Simulation summary

Within r2SCAN+U, In7SnV8O28 (C2) is found to have a bulk elastic modulus of 126 GPa. FeTiTe (#216) was studied in r2SCAN meta-GGA, where its bulk elastic modulus equals 157 GPa.